We ran r2SCAN+rVV10 on the reaction Ru(dmbd)(CO)3 → Ru(CO)3* + dmbd* (Ru(dmbd)(CO)3 = tricarbonyl(2,3-dimethylbutadiene)ruthenium) at a full inhibitor layer of butanal (bound by butanal → C4H7O* + ½ H2; 5.6 per nm²) on clean TiN(100) surface (supercell area of 1.78 nm²) (remark: not checked against measurements; from a constrained structure, not a true saddle; the inhibitors move aside, over an unknown barrier) and found that its transition-state level, with the zero of energy at the separated reactants is 4.92 eV, its ΔE‡ (from the adsorbed state) is 5.53 eV and its shift of the transition-state energy by the inhibitor, inhibited less uninhibited surface, each at its best site is 5.98 eV.

We ran rev-vdW-DF2//r2SCAN+rVV10 on the reaction Hf(NMe2)4 → Hf(NMe2)3* + NMe2* (Hf(NMe2)4 = tetrakis(dimethylamido)hafnium) at a full inhibitor layer of 1,2,4-triazole (bound by triazole → C2H3N3*; 3.8 per nm²), less one molecule per cell, on bare ruthenium(0001) (supercell area of 1.57 nm²) (remark: not checked against measurements; the inhibitors move aside, over an unknown barrier; the top may be a constrained point on the way into the layer) and found that its transition-state level, with the zero of energy at the separated reactants is -0.54 eV and its shift of the transition-state energy by the inhibitor, inhibited less uninhibited surface, each at its best site is 2.02 eV.

We ran optB88-vdW//r2SCAN+rVV10 on the reaction Mo(C6H6)2 → Mo(C6H6)* + C6H6 at a full inhibitor layer of acetylacetone (enol) (bound by Hacac + OH* → C5H7O2* + H2O; 3.6 per nm²) on amorphous Al2O3 with 7.2 OH per 100 Å² of surface (supercell area of 1.11 nm²) (remark: not checked against measurements; a higher saddle may lie on the way; a structure isn't fully relaxed; from a constrained structure, not a true saddle; one patch of a glass that a learned potential made; the slab has a lower form) and found that its transition-state level, with the zero of energy at the separated reactants is 3.67 eV and its shift of the transition-state energy by the inhibitor, inhibited less uninhibited surface, each at its best site is 3.04 eV.

We ran ωB97M-V//r2SCAN+rVV10 on the reaction O-H* + HfCp2Me2 → O-Hf(C5H5)2Me* + CH4 (HfCp2Me2 = bis(cyclopentadienyl)dimethylhafnium) at a full inhibitor layer of butanethiol (bound by BuSH + OH* → C4H9S* + H2O; 3.3 per nm²) on amorphous HfO2 with 6.7 OH per 100 Å² of surface (supercell area of 1.19 nm²) (remark: not checked against measurements; a spectator ligand has slipped on or left its metal; a surface atom is drawn up, over an unknown barrier; an unconfirmed saddle; one patch of a glass that a learned potential made) and found that its transition-state level, with the zero of energy at the separated reactants is 1.85 eV, its ΔE‡ (from the adsorbed state) is 2.72 eV and its shift of the transition-state energy by the inhibitor, inhibited less uninhibited surface, each at its best site is 2.18 eV.